| crystal | space group | system | theory | computed band gap Eg [eV] |
|---|---|---|---|---|
| Sr3Bi2Se6 | R-3m, #166 | -1.5% [1-100] uniaxial strain, lateral dimensions fixed | LDA | 0.6 |